Computed values

CsLi$_2$TaS$_4$ (cesium lithium tantalum sulfide) in I$\bar{4}$2m, no. 121 by HSE06 → ρ$_{calc}$ 3.573 g/cc, average nearest-neighbor distance 2.502 Å, a-axis length 6.859 Å, lattice parameter c 9.008 Å, avg. distance from Li to its 4 NNs 2.651 Å
KBrF2 in C2/m by PBEsol → ρ$_{calc}$ 2.726 g/cc, average nearest-neighbor distance 2.154 Å, avg. distance from Br to its 2 NNs 1.979 Å
Zn3Au4Sn in Im-3m by r2SCAN → ρ$_{calc}$ 13.43 g/cc, average nearest-neighbor distance 2.808 Å, a-axis length 6.485 Å, ⟨d$_{NN}$⟩ (Zn site, 8-fold coordination) 2.808 Å
CsKNa2Te2 in P4mm by r2SCAN → ρ$_{calc}$ 3.434 g/cc, average nearest-neighbor distance 3.356 Å, a-axis length 5.198 Å, lattice parameter c 8.466 Å, ⟨d$_{NN}$⟩ (Te site, 4-fold coordination) 3.144 Å
CsZnSbCl6 in P312 by r2SCAN → ρ$_{calc}$ 2.915 g/cc, average nearest-neighbor distance 2.611 Å, a-axis length 6.688 Å, lattice parameter c 7.834 Å, ⟨d$_{NN}$⟩ (Zn site, 6-fold coordination) 2.477 Å
Nb8Hf in I4/mmm by r2SCAN → ρ$_{calc}$ 9.211 g/cc, average nearest-neighbor distance 2.810 Å, a-axis length 9.998 Å, lattice parameter c 3.325 Å, ⟨d$_{NN}$⟩ (Hf site, 8-fold coordination) 2.964 Å
ScTiFeRe$_3$ intermetallic in R3m, no. 160 by r2SCAN → ρ$_{calc}$ 12.24 g/cc, average nearest-neighbor distance 2.710 Å, a-axis length 5.136 Å, lattice parameter c 12.61 Å, avg. distance from Fe to its 6 NNs 2.571 Å, avg. distance from Re to its 6 NNs 2.569 Å
FrLuS$_2$ (francium lutetium sulfide) in P6$_3$/mmc, no. 194 by r2SCAN → ρ$_{calc}$ 6.712 g/cc, average nearest-neighbor distance 2.925 Å, a-axis length 4.019 Å, lattice parameter c 16.35 Å, ⟨d$_{NN}$⟩ (S site, 3-fold coordination) 2.724 Å